DFT results

ZrTa3Al2 [Fmm2] by PET-OMAD-S (machine-learned potential) => formation enthalpy -0.16 eV per atom
keatite (SiO2) [P43212], +2.4% shear strain between [001] and [110] by PET-OMat-S (machine-learned potential) => strain energy per atom 0.734 meV per atom, shear stress σs 0.724 GPa
Ni7Sn [P-6m2], -2.4% biaxial strain parallel to (0001) by SevenNet-0 (machine-learned potential) => cell volume per atom 11.4 A^3/atom
Li2Au2SeS [C2/m], +1% biaxial (010) strain at constant perpendicular cell length by hybrid DFT (HSE06) (remark: doubtful: two programs disagree under PBEsol) => calculated band-gap energy 1.96 eV